ZnNiCoF₆ (P3̄1c) | r2SCAN+U | number of electrons in occupied 2p states per F atom 5.7 | DOS-weighted average of E − E_VBM over occupied F 2p states -3.94 eV
LiNiUS3 (P21/m) | r2SCAN | number of electrons in occupied 3d states per Ni atom 8.7 | normalized first moment of the occupied Ni 3d projected density of states about E_F -2.01 eV | number of electrons in occupied 6d states per U atom 2.4 | number of electrons in occupied 5f states per U atom 2.9 | normalized first moment of the occupied U 5f projected density of states about E_F -0.93 eV | number of electrons in occupied 3p states per S atom 4.6
Na₂Tl₂PdO₆ (C2/m) | r2SCAN | number of electrons in occupied 6s states per Tl atom 0.9 | DOS-weighted average of E − E_VBM over occupied Tl 6s states -4.99 eV | number of electrons in occupied 6p states per Tl atom 0.7 | DOS-weighted average of E − E_VBM over occupied Tl 6p states -2.96 eV | number of electrons in occupied 4d states per Pd atom 7.9 | DOS-weighted average of E − E_VBM over occupied Pd 4d states -3.42 eV
RbNaAuAs (P2₁/m) | r2SCAN+rVV10 | number of electrons in occupied 4p states per As atom 4.4 | DOS-weighted average of E − E_VBM over occupied As 4p states -1.71 eV
Ni₂RhPt₈ (C2/m) | r2SCAN | number of electrons in occupied 3d states per Ni atom 8.7 | normalized first moment of the occupied Ni 3d projected density of states about E_F -2.25 eV | number of electrons in occupied 4d states per Rh atom 8.2 | normalized first moment of the occupied Rh 4d projected density of states about E_F -2.63 eV | number of electrons in occupied 5d states per Pt atom 8.9 | normalized first moment of the occupied Pt 5d projected density of states about E_F -3.55 eV
ordered Hg₀.₅Zn₀.₅Te (Cm) | r2SCAN+rVV10 | number of electrons in occupied 5p states per Te atom 4.9 | DOS-weighted average of E − E_VBM over occupied Te 5p states -2.56 eV
Hf3Ni2Zn3 (P-62m) | r2SCAN | number of electrons in occupied 5d states per Hf atom 3.4 | normalized first moment of the occupied Hf 5d projected density of states about E_F -2.46 eV | number of electrons in occupied 3d states per Ni atom 8.8 | normalized first moment of the occupied Ni 3d projected density of states about E_F -2.65 eV | number of electrons in occupied 3d states per Zn atom 9.9 | normalized first moment of the occupied Zn 3d projected density of states about E_F -7.33 eV
RaNiCm₂O₅ (Immm) | r2SCAN+U | number of electrons in occupied 3d states per Ni atom 8.2 | DOS-weighted average of E − E_VBM over occupied Ni 3d states -3.21 eV | Cm 6d orbital occupancy per atom 1.3 | centre of the filled Cm 6d band with respect to the valence band maximum -3.15 eV | Cm 5f orbital occupancy per atom 7.1 | centre of the filled Cm 5f band with respect to the valence band maximum -1.04 eV